1. SiO$_2$(101) (α-cristobalite, 4.9 single silanols/nm²), band of the O-H stretch of weakly hydrogen-bonded OH bonded to Si (the lower in wavenumber of 2 such; one mode per cell) at the reacting site before the step O-H* + Ru(EtCp)(dmpd) → O-Ru(dmpd)* + EtCpH (dmpd = 2,4-dimethylpentadienyl), 1.6 nm² cell: r²SCAN+rVV10 (remark: not checked against measurements) IR intensity per cell from the dynamic dipole normal to the surface 18 km/mol
2. β-Si$_3$N$_4$(0001) with 6.0 NH$_2$/nm² and 6.0 NH/nm², band of the antisymmetric C-H stretch of CH3 bonded to N (mixed with the antisymmetric C-H stretch of CH3 bonded to C; the higher in wavenumber of 2 such; 2 modes per cell) at the reacting site after the step N-H* + Mo(NtBu)2(NMe2)2 → N-Mo(NtBu)2(NMe2)* + HNMe2, 1.5 nm² cell: rev-vdW-DF2 (remark: not checked against measurements; the product may have lower forms) IR intensity per cell from the dynamic dipole normal to the surface 7.0 km/mol
3. clean Ru(0001), band of the C-C stretch of CH bonded to two C and Ru (the 3rd highest in wavenumber of 4 such; one mode per cell) at the reacting site after the step RuCp2 → C10H9Ru* + H* (RuCp2 dissociates at a C-H bond of a ring), 1.0 nm² cell: DFT (PBEsol) (remark: not checked against measurements; the product may have lower forms) IR intensity per cell from the dynamic dipole normal to the surface 4.1 km/mol
4. Ir(111) surface with a (2×2) overlayer of O in fcc hollows at 0.25 ML coverage, band of the C-C stretch of CH bonded to two C and Pt (mixed with the bend of CH bonded to two C and Pt; the higher in wavenumber of 2 such; one mode per cell) at the reacting site after the step Pt(MeCp)Me3 → C9H15Pt* + H* (Pt(MeCp)Me3 dissociates at a C-H bond of the ring's methyl), 1.0 nm² cell: rev-vdW-DF2 (remark: not checked against measurements; the product may have lower forms) IR intensity per cell from the dynamic dipole normal to the surface 2.0 km/mol
5. clean Mo(110), band of the rock of CH3 bonded to Ga (the lower in wavenumber of 2 such; one mode per cell) at the reacting site after the step GaMe3 → GaMe2* + Me*, 1.1 nm² cell: r²SCAN+rVV10 (remark: not checked against measurements; the product may have lower forms) IR intensity per cell from the dynamic dipole normal to the surface 0.0 km/mol
6. hydroxylated (0001) surface of α-Al$_2$O$_3$ at a bridging OH coverage of 15.3 nm⁻², band of the Al-O stretch of OH bonded to two Al and Hf (one mode per cell) at the reacting site before the step O-HfCl3* + H2O → O-HfCl2(OH)* + HCl (earlier: HfCl4 binds at O-H and loses Cl as HCl), 1.4 nm² cell: DFT (PBEsol) (remark: not checked against measurements; less sure, as it couples to atoms that were held; rough, from few k-points) infrared band strength per cell, summed over the two in-plane axes 280 km/mol
7. Si(001)-2×1 with all other surface sites capped by H, band of the antisymmetric Si-H stretch of SiH3 bonded to Ge (2 modes per cell) at the reacting site after the step SiH3CH3(g) → SiH3* + CH3* (at the two atoms of one dimer (bare Ge and bare Ge)), 2.4 nm² cell: r²SCAN+rVV10 (remark: not checked against measurements; the product may have lower forms) IR intensity per cell from the dynamic dipole normal to the surface 1.0 km/mol
8. amorphous InGaZnO$_4$ with 6.9 OH/nm², band of the C-C stretch of CH3 bonded to C (mixed with the rock of CH3 bonded to C; the 2nd highest in wavenumber of 4 such; one mode per cell) at the reacting site before the step O-SiH2(NHtBu)* + H2O → O-SiH2(OH)* + tBuNH2 (earlier: SiH2(NHtBu)2 binds at O-H and loses NHtBu as tBuNH2), 1.2 nm² cell: rev-vdW-DF2 (remark: not checked against measurements; one small patch, and a learned potential made the glass) IR intensity per cell from the dynamic dipole normal to the surface 0.1 km/mol